First-principles data

r²SCAN predicts that PrRh2Ge2 (I4/mmm) has a real part of the relative permittivity at 633 nm of -0.20 and an absorptive part ε2 of the complex permittivity for 633 nm light of 15.